Task: estimate the LDA result for Ti2NbAl3 (space group P-3m1).
Answer: density of states within about 0.2 eV of the Fermi level 0.663 states/eV per atom

Q: What does r2SCAN give for Ge substituting for Al (6-fold site) in Sc3Cu2Al7 (space group C2/m) (1 in 21)?
A: The lattice constant a is 9.181 Å, the lattice constant b is 5.301 Å, the lattice constant c is 8.790 Å, the mean distance from the doped site to its 6 nearest neighbours is 2.674 Å and the change in volume per atom is -0.289 %.

Task: estimate the PET-OMat-S (machine-learned potential) result for ZnAl3 (space group C2/m) (remark: without LO-TO splitting).
Answer: top optical phonon 301 cm-1

Task: estimate the PBEsol result for IrAlO4 (space group Cmmm).
Answer: volume 9.8 Å³/atom

Task: estimate the GAM result for WMo2Ru3 (space group P-6m2).
Answer: density of states within about 0.2 eV of the Fermi level 0.912 states/eV per atom

Q: What does HSE06 give for the (11-20) surface of Ru2Ni2Cu3 (space group R3m) (3.9 Å film) (remark: doubtful)?
A: The largest spin moment on one atom is 1.461 μB.

Task: estimate the WC result for NaCuCd4In2S8 (space group Amm2).
Answer: hole mass (harmonic mean over directions) 0.326 m_e and energy of mixing from NaCd2InS4 and CuCd2InS4 in the Fmm2 structure 14.38 meV/atom

Q: What does PBEsol give for the (100) face of K2AgVSe4 (space group Fddd) (5.9 Å slab)?
A: The surface energy is 0.76 J/m2.

Task: estimate the r2SCAN result for TaTiCo4Al10 (space group C2/m).
Answer: mean distance from Ti to its 12 nearest neighbours 2.691 Å and mean distance from Ta to its 12 nearest neighbours 2.700 Å

Task: estimate the r²SCAN+rVV10 result for Y substituting for Ra in RaAl2Te4 (space group I422) (1 in 4) (remark: doubtful).
Answer: net spin moment of the cell 0.499 μB and largest spin moment on one atom 0.180 μB

Q: What does rVV10 give for an atomically thin sheet of LuOBr (lutetium oxide bromide) (space group R-3m) (1L)?
A: The hole mass (harmonic mean over directions) is 1.213 m_e.

Q: What does LDA give for an atomically thin sheet of Po2Bi2S (space group R-3m) (2-layer slab)?
A: The mean electron mass is 0.04 m_e.

Q: What does MACE-MPA-0 (machine-learned potential) give for Ni3PtPd8Tl4 (space group I4/mmm)?
A: The energy of formation is -0.07 eV/atom.

Q: What does PBEsol give for Bi on the Cr site (Bi(Cr)) in L12 CrPt3 (substituted fraction x = 1/8) (remark: doubtful)?
A: The net spin moment of the cell is 19.54 μB.

Q: What does r2SCAN give for MgCdZn4P4 (space group C2/m)?
A: The energy of formation is -0.33 eV/atom.

Task: estimate the r2SCAN result for TiV3O8 (space group P1).
Answer: density of states within about 0.4 eV of the Fermi level 0.236 states/eV per atom, spin polarisation near the Fermi level 99.74 % and largest spin moment on one atom 1.050 μB